DFT results

Crystal & Space group & System & lab value & Method & Remark & Result \\
\hline
AgCuAl3 & P3m1 & - & - & PET-OMat-S (machine-learned potential) & without LO-TO splitting & ω$_{max}$(Γ) 321 cm⁻¹ \\
gamma-In2Se3 & P61 & Zn substituting for In (5-fold site), 1 in 12 & undoped In2Se3 (γ, P61): band gap = 1.81 eV & PBEsol & - & calculated widest band gap in the vicinity of the Fermi level 0.849 eV; calculated gap between the highest occupied and lowest unoccupied levels 0.000 eV \\